First-principles data

Compound; Case; Method; Remark; ¹¹⁵In quadrupole coupling C_Q (eQV_zz/h) [MHz]
melt-quenched amorphous InGaZnO₄ (quench rate 270 K/ps); In atom (bonded to 5 O at 2.03 to 2.27 Å), defect-free, melt-quenched sample 6; LAK on r²SCAN geometries; "such values missed their lab check, which had only other elements; a learned potential made the glass"; -236